Calculated properties

compound  symmetry  method  V/N [Å^3/atom]
tin titanium oxide (SnTiO₄)  Cmmm  SevenNet-l3i5 (machine-learned potential)  11.7